DFT results

Q: What does transition-state theory on HSE06-D3(BJ)//r2SCAN+rVV10 give for the etch step (*N)2SiF2 + H2O(g) → (*N)SiF2(OH) + *NH (H2O breaking the Si-N back bond; once the site has reacted with 1 HF; the site also has a dative bond to *NH2) on β-Si3N4(0001) surface with 6.0 F atoms and 6.0 NH groups per nm² (simulation box with 1.50 nm² in-plane area) (remark: r2SCAN+rVV10 missed its lab check on barriers; a higher saddle may lie on the way; a lower path may exist)?
A: The log10 of the rate of crossing the barrier in s⁻¹ (from the gas at 1 Torr, per free site, 25 °C) is -12.9, the log10 of the rate of crossing the barrier in s⁻¹ (from the gas at 1 Torr, per free site, 250 °C) is -6.8, the log10 of the rate of crossing the barrier in s⁻¹ (from the gas at 1 Torr, per free site, 600 °C) is -3.6, the log10 of the rate constant of crossing the barrier in s⁻¹ (from the adsorbed state, 25 °C) is -8.6, the log10 of the rate constant of crossing the barrier in s⁻¹ (from the adsorbed state, 250 °C) is -0.4 and the log10 of the rate constant of crossing the barrier in s⁻¹ (from the adsorbed state, 600 °C) is 3.9.

Task: estimate the transition-state theory on HSE06-D3(BJ)//r2SCAN+rVV10 result for the etch step (*Si)GeH2Cl + H2O(g) → *SiH + GeH2Cl(OH)(g) (H2O breaking the last Ge-Si back bond) on (111) surface of silicon with every outermost atom terminated by a single hydrogen atom (simulation box with 1.15 nm² in-plane area) (remark: r2SCAN+rVV10 missed its lab check on barriers; a lower path may exist).
Answer: log10 of the rate of crossing the barrier in s⁻¹ (from the gas at 1 Torr, per free site, 25 °C) -25.0, log10 of the rate of crossing the barrier in s⁻¹ (from the gas at 1 Torr, per free site, 250 °C) -13.4, log10 of the rate of crossing the barrier in s⁻¹ (from the gas at 1 Torr, per free site, 600 °C) -7.1, log10 of the rate constant of crossing the barrier in s⁻¹ (from the adsorbed state, 25 °C) -19.7 and log10 of the rate constant of crossing the barrier in s⁻¹ (from the adsorbed state, 250 °C) -6.9

Q: What does transition-state theory on r2SCAN+rVV10 give for the reaction O-B(OiPr)2* + H2O → O-B(OH)(OiPr)* + iPrOH (co-reactant's ligand exchange; following O-H* + B(OiPr)3 → O-B(OiPr)2* + iPrOH; the grafted B is bonded to one O of the surface) on α-cristobalite SiO2(101) surface with 4.9 single silanol groups/nm² (simulation box cross-sectional area: 1.63 nm2) (remark: this method missed its lab check on barriers; the products lie above the transition state)?
A: The log10 of the rate of crossing the barrier in s⁻¹ (from the gas at 1 Torr, per free site, 100 °C) is 0.6, the log10 of the rate of crossing the barrier in s⁻¹ (from the gas at 1 Torr, per free site, 200 °C) is 0.5, the log10 of the rate of crossing the barrier in s⁻¹ (from the gas at 1 Torr, per free site, 300 °C) is 0.5, the log10 of the rate of crossing the barrier in s⁻¹ (from the gas at 1 Torr, per free site, 400 °C) is 0.5, the log10 of the rate constant of crossing the barrier in s⁻¹ (from the adsorbed state, 100 °C) is 3.8 and the log10 of the rate constant of crossing the barrier in s⁻¹ (from the adsorbed state, 200 °C) is 5.4.

Q: What does transition-state theory on rev-vdW-DF2//r2SCAN+rVV10 give for the etch step (*Ge)3GeBr + HF(g) → (*Ge)2GeBrF + *GeH (HF breaking the Ge-Ge back bond) on (111) surface of germanium with every outermost atom terminated by a single bromine atom (simulation box with 1.25 nm² in-plane area) (remark: r2SCAN+rVV10 missed its lab check on barriers; a higher saddle may lie on the way; other bonds change too)?
A: The log10 of the rate of crossing the barrier in s⁻¹ (from the gas at 1 Torr, per free site, 25 °C) is -34.4, the log10 of the rate of crossing the barrier in s⁻¹ (from the gas at 1 Torr, per free site, 250 °C) is -18.2, the log10 of the rate of crossing the barrier in s⁻¹ (from the gas at 1 Torr, per free site, 600 °C) is -9.5, the log10 of the rate constant of crossing the barrier in s⁻¹ (from the adsorbed state, 25 °C) is -28.4 and the log10 of the rate constant of crossing the barrier in s⁻¹ (from the adsorbed state, 250 °C) is -11.3.